With SevenNet-l3i5 (machine-learned potential), we obtain for Mg₂S₅Se₂Te₃Zn₈ (#6) a cell volume per atom of 24.2 Å^3/atom.